DFT results

PdCoGe [P-62m], neutral Co-on-Ge antisite (next to 3 Co, 2 Ge and 6 Pd), 27-atom cell
functional: PBEsol+DMFT
remark: not the ground state
largest lasting moment of a d shell in the paramagnet: 1.563 μB
largest instantaneous moment of a d shell: 1.852 μB

L10 NiFe [P4/mmm], Re substituting for Ni, 1 in 16
functional: PBEsol+DMFT
largest lasting moment of a d shell in the paramagnet: 2.167 μB
largest instantaneous moment of a d shell: 2.548 μB

Heusler TiFe2Sn [Fm-3m, cubic]
functional: PBEsol+DMFT
largest lasting moment of a d shell in the paramagnet: 0.107 μB
largest instantaneous moment of a d shell: 1.675 μB
mass enhancement of the quasiparticles: 1.504

SrPdF6 [R-3], neutral H interstitial, 32-atom cell
functional: PBEsol+DMFT
largest lasting moment of a d shell in the paramagnet: 0.910 μB
largest instantaneous moment of a d shell: 1.180 μB

Ni4ZnAl (1 0 0) [C2/m, monoclinic], slab thickness = 3.8 Å
functional: PBEsol+DMFT
largest lasting moment of a d shell in the paramagnet: 0.212 μB
largest instantaneous moment of a d shell: 0.949 μB
mass enhancement of the quasiparticles: 1.922

NiAl8 [I4/mmm], Si substituting for Al (next to 11 Al and 1 Ni), 1 in 24
functional: PBEsol+DMFT
largest lasting moment of a d shell in the paramagnet: 0.031 μB
largest instantaneous moment of a d shell: 0.987 μB

Y7FeI12 [R-3, rhombohedral], titanium-on-yttrium substitution (6-fold site), substituted fraction x = 1/14
functional: PBEsol+DMFT
largest lasting moment of a d shell in the paramagnet: 2.960 μB
largest instantaneous moment of a d shell: 3.052 μB

Fe3GaSi2 [P6/mmm, hexagonal]
functional: PBEsol+DMFT
largest lasting moment of a d shell in the paramagnet: 0.972 μB
largest instantaneous moment of a d shell: 1.878 μB

6H-SiC [P6_3mc, hexagonal], chromium-on-silicon substitution (site 3 of 3), substituted fraction x = 1/24
functional: PBEsol+DMFT
largest lasting moment of a d shell in the paramagnet: 2.122 μB
largest instantaneous moment of a d shell: 2.565 μB

Ir2Co (1 0 1) [I4/mmm, tetragonal], slab thickness = 10.3 Å
functional: PBEsol+DMFT
largest lasting moment of a d shell in the paramagnet: 0.787 μB
largest instantaneous moment of a d shell: 1.668 μB
mass enhancement of the quasiparticles: 1.609

RuAgO3 [Pmmm, orthorhombic], neutral oxygen vacancy defect (4-fold site), supercell size: 30 atoms
functional: PBEsol+DMFT
largest lasting moment of a d shell in the paramagnet: 0.312 μB
largest instantaneous moment of a d shell: 1.621 μB

Fe5Si [P-3m1, trigonal], tin-on-silicon substitution, substituted fraction x = 1/6
functional: PBEsol+DMFT
largest lasting moment of a d shell in the paramagnet: 2.224 μB
largest instantaneous moment of a d shell: 2.542 μB

TaNiSi [P-62m], As substituting for Si (next to 3 Ni and 6 Ta), 11.1% As
functional: PBEsol+DMFT
largest lasting moment of a d shell in the paramagnet: 0.054 μB
largest instantaneous moment of a d shell: 1.017 μB

FePtNi2 [P4/mmm, tetragonal]
functional: PBEsol+DMFT
largest lasting moment of a d shell in the paramagnet: 2.654 μB
largest instantaneous moment of a d shell: 2.848 μB

BaVAsO6 [P312]
functional: PBEsol+DMFT
largest lasting moment of a d shell in the paramagnet: 0.019 μB
largest instantaneous moment of a d shell: 1.431 μB

Ru3Ir2Co [P-3m1, trigonal], platinum-on-iridium substitution, 25% Pt-doped
functional: PBEsol+DMFT
largest lasting moment of a d shell in the paramagnet: 0.613 μB
largest instantaneous moment of a d shell: 1.627 μB